* Ge1 O12 Si4 Sn1 [#5], at 2 GPa: PBEsol a 8.693 Å, b lattice parameter 4.788 Å, cell parameter along the c axis 11.10 Å, crystal density 3.563 g cm⁻³, average nearest-neighbor distance ⟨d_NN⟩ 1.649 Å, minimum first-shell distance around Si 1.620 Å
* Cu1 La1 O4 Sr1 [#42]: r2SCAN a 5.426 Å, b lattice parameter 5.430 Å, cell parameter along the c axis 12.48 Å, crystal density 6.394 g cm⁻³, average nearest-neighbor distance ⟨d_NN⟩ 2.109 Å
* wurtzite SiGe [P63mc], +2.4% biaxial strain in the (11-20) plane: PBEsol a 3.975 Å, cell parameter along the c axis 6.617 Å, crystal density 3.759 g cm⁻³, average nearest-neighbor distance ⟨d_NN⟩ 2.419 Å, minimum first-shell distance around Ge 2.419 Å, maximum distance from Ge to its first-shell neighbors 2.465 Å
* VPd3Ni2SiGe2 [Pm], +1.2% biaxial strain in the (001) plane: PBEsol a 6.219 Å, b lattice parameter 3.614 Å, cell parameter along the c axis 6.189 Å, crystal density 8.963 g cm⁻³, average nearest-neighbor distance ⟨d_NN⟩ 2.401 Å, minimum first-shell distance around Pd 2.503 Å
* Au1 I4 Sc1 [#12], at 3 GPa: PBE+D3(BJ) a 13.02 Å, b lattice parameter 4.041 Å, cell parameter along the c axis 7.084 Å, crystal density 6.761 g cm⁻³, average nearest-neighbor distance ⟨d_NN⟩ 2.865 Å, mean bond length between the Sc site and its 6 nearest neighbours 2.859 Å
* Al2 Hf1 O6 Sr1 [#164]: PBE a 3.506 Å, cell parameter along the c axis 11.53 Å, crystal density 5.629 g cm⁻³, average nearest-neighbor distance ⟨d_NN⟩ 1.935 Å
* ordered Sn0.25Si0.25Ge0.5 [#156], +3% uniaxial strain along [1-100]: PBE a 4.263 Å, cell parameter along the c axis 20.44 Å, crystal density 4.614 g cm⁻³, average nearest-neighbor distance ⟨d_NN⟩ 2.512 Å, minimum first-shell distance around Si 2.424 Å, maximum distance from Si to its first-shell neighbors 2.570 Å
* Ca3 Fe2 Ge4 O14 [#150]: PBE+U a 8.289 Å, cell parameter along the c axis 4.920 Å